DFT results

We ran r²SCAN on AgInMo2O8 in P-3m1 and found that its conduction-band effective mass is 3.00 m_e. We ran r2SCAN+rVV10 on K2MgBr6 in C2/m, no. 12 and found that its g(E_F) is 0.11 per eV per atom. We ran r²SCAN on SrPt2S3 in P41212 and found that its electric field gradient V_zz at Sr is 3.95 ×10²¹ V/m², its (V_xx − V_yy)/V_zz at the Sr site is 0.76, its magnitude of C_Q(Sr) is 29.1 MHz and its Sr NQR frequency ν_NQR (highest line) is 4.62 MHz. We ran r2SCAN+rVV10 on Ag2SnGeTe4 in Fmm2, no. 42 and found that its ratio of bulk modulus to shear modulus is 2.85, its compressional wave velocity is 2.96 km s⁻¹, its transverse elastic wave velocity v_t is 1.45 km s⁻¹, its mean sound speed is 1.63 km s⁻¹, its T_Debye is 153 K and its minimum lattice thermal conductivity κ_min is 0.33 W/mK. When Sr3Ca in Imm2 is calculated with r²SCAN, the Sr–Ca nearest-neighbor distance is 4.15 Å and the first-neighbor distance r(Sr–Sr) is 4.19 Å. We ran r2SCAN+rVV10 on YZrSe3 in C2 and found that its partial DOS of Y 4d states at E_F per eV and Y atom is 0.49, its partial DOS of Zr 4d states at E_F per eV and Zr atom is 1.43 and its partial DOS of Se 4p states at E_F per eV and Se atom is 0.11. When lithium hexafluorohafnate (Li2HfF6) in P-31m, no. 162 is calculated with r²SCAN, the electric field gradient V_zz at Li is -0.025 ×10²¹ V/m², the (V_xx − V_yy)/V_zz at the Li site is 0.00, the magnitude of C_Q(Li) is 0.024 MHz, the Li NQR frequency ν_NQR (highest line) is 0.012 MHz, the electric field gradient V_zz at Hf is -5.00 ×10²¹ V/m² and the (V_xx − V_yy)/V_zz at the Hf site is 0.00. We ran r²SCAN on Y3Cu4Zn2 in Amm2, no. 38 and found that its electric field gradient V_zz at Zn is -0.68 ×10²¹ V/m², its (V_xx − V_yy)/V_zz at the Zn site is 0.04, its magnitude of C_Q(Zn) is 2.00 MHz and its Zn NQR frequency ν_NQR (highest line) is 0.601 MHz. When CsPbCo2Br8 in R-3 is calculated with r2SCAN+U+rVV10, the magnetic moment per atom is 0.44 Bohr magnetons per atom. We ran r²SCAN on Ge2TeS in P2_1/m, no. 11 and found that its electron DOS mass m_de is 0.60 m_e, its effective DOS N_c (T = 300 K) is 1.2e+19 cm⁻³, its E_CB2 − E_CB1 is 0.39 eV, its hole effective mass m_h* is 0.18 m_e, its valence-band density-of-states effective mass is 0.34 m_e and its hole effective density of states (Nv) at 300 K is 4.9e+18 cm⁻³. We ran r²SCAN on Ba2BiHfO6 in I4/m, no. 87 and found that its ⟨V_Bader⟩(Ba) is 23.1 Å^3, its ⟨V_Bader⟩(Bi) is 14.6 Å^3, its ⟨V_Bader⟩(Hf) is 9.8 Å^3 and its ⟨V_Bader⟩(O) is 14.2 Å^3. When Mg5MnSe6 in C2/m, no. 12 is calculated with r²SCAN, the magnetic moment per atom is 0.00 Bohr magnetons per atom. When Cs4SeS in P4/mmm, no. 123 is calculated with r2SCAN+rVV10, the energy separation ΔE to the next valence band is 0.00 eV. We ran r²SCAN on Sr3Cu3(PO4)4 in P2_1/c, no. 14 and found that its elastic tensor component C11 is 118 GPa, its elastic tensor component C12 is 36.0 GPa, its elastic tensor component C13 is 59.4 GPa, its elastic tensor component C22 is 105 GPa, its elastic tensor component C23 is 42.5 GPa and its elastic tensor component C33 is 171 GPa. When LiSbTe3O12 in P2, no. 3 is calculated with r²SCAN, the conduction-band effective mass is 0.46 m_e. We ran r²SCAN on HfTiNi4Al2 in P4/mmm and found that its CIELAB lightness L* is 74, its CIELAB red-green coordinate a* is -9, its CIE b* is 2 and its C*_ab is 10. We ran r²SCAN on Ca3ZnAl4 in Pmmn, no. 59 and found that its atomic volume is 24.6 Å^3/atom. We ran r2SCAN+U shifted to the HSE06 gap on MnO(PO4) in C2/c, no. 15 and found that its n_∞ is 2.14, its high-frequency dielectric constant ε_∞ is 4.58, its index of refraction n for 589 nm light is 2.31, its optical anisotropy Δn in the long-wavelength limit is 0.096, its birefringence Δn at 589 nm is 0.119 and its threshold energy for direct absorption of 1 per micrometer is 2.28 eV. We ran r²SCAN on K2In2B2P4O16(OH)2 in P-1, no. 2 and found that its elastic tensor component C45 is -3.9 GPa, its elastic tensor component C46 is -7.3 GPa and its elastic tensor component C56 is -6.4 GPa. When HoCd in Pm-3m, no. 221 is calculated with r²SCAN, the imaginary part of the interband dielectric function at 0.5 eV is 5.4, the imaginary part of the interband dielectric function at 0.75 eV is 6.0, the imaginary part of the interband dielectric function at 1 eV is 17, the imaginary part of the interband dielectric function at 1.25 eV is 22, the imaginary part of the interband dielectric function at 1.5 eV is 21 and the imaginary part of the interband dielectric function at 2 eV is 16. We ran r²SCAN on Ti4FeZn3 in P4/mmm, no. 123 (remark: metallic, and in good metals electrons carry most of the heat) and found that its ratio of bulk modulus to shear modulus is 2.06, its compressional wave velocity is 5.71 km s⁻¹, its transverse elastic wave velocity v_t is 3.10 km s⁻¹, its mean sound speed is 3.46 km s⁻¹, its T_Debye is 418 K and its minimum lattice thermal conductivity κ_min is 1.1 W/mK. When ScNi9In2 in R-3m, no. 166 is calculated with r²SCAN, the magnitude of C_Q(In) is 47.1 MHz and the In NQR frequency ν_NQR (highest line) is 7.85 MHz. We ran r2SCAN+rVV10 on Tl2S in P31m and found that its elastic tensor component C11 is 41.2 GPa, its elastic tensor component C12 is 13.5 GPa, its elastic tensor component C13 is 16.8 GPa, its elastic tensor component C33 is 27.4 GPa, its elastic tensor component C44 is 14.5 GPa and its elastic tensor component C15 is 8.4 GPa. When Hf4IrCu in P4/mmm, no. 123 is calculated with r²SCAN, the bulk modulus K is 147 GPa.